Simulation summary

CaCdSn (P31m) | DFT-PBE | electronic density of states near the Fermi level (within about 0.4 eV) 0.149 states/eV per atom
Nb2WTaMo (Amm2) | DFT-r2SCAN | electronic density of states near the Fermi level (within about 0.4 eV) 0.750 states/eV per atom | formation energy referenced to the Fmm2 phases of Nb2WMo2 and Nb2WTa2 -65 meV per atom